Computed values

[PBEsol] Zn₃Cd₃SeOTe₄ (space group Cm): enthalpy of formation = -0.41 eV atom⁻¹
[r2SCAN] ZnHgSe₂ (space group Pmc2₁) (remark: without LO-TO splitting): highest phonon wavenumber at q = 0 (without LO–TO splitting) = 215 1/cm